ωB97M-V//r2SCAN+rVV10 gives the reaction RuCp2 → Ru(C5H5)* + C5H5* (opening one of the surface's Si-O bonds; RuCp2 = bis(cyclopentadienyl)ruthenium) on SiO$_{2}$ (amorphous, Si-CH$_{3}$ surface density 4.1/nm²) (slab cell with a surface area of 1.45 nm²) (remark: not checked against measurements; may include the release of crowding strain; one patch of a glass that a learned potential made; the slab may have a lower form) a reaction energy (from the separated reactants to the adsorbed products) of 3.75 eV. r2SCAN+rVV10 gives the reaction Hf(NO3)4 → HfN2O7* + NO2* + NO3* (in which further bonds part too) on bare c-TaN(100) (distorted) (slab cell with a surface area of 1.54 nm²) (remark: not checked against measurements; a structure isn't fully relaxed; its electronic state is in doubt; other bonds change too; the ideal slab's distortion is peculiar to this cell) a reaction energy (from the separated reactants to the adsorbed products) of -14.25 eV.